Within DFT-LDA, Ti6Co4CuAg (I4/mmm) (remark: doubtful: it includes the strain energy of another functional's geometry) is found to have a Ti3Co2Cu–Ti3Co2Ag mixing energy (P4/mmm endmembers as reference) of 16.25 meV atom⁻¹.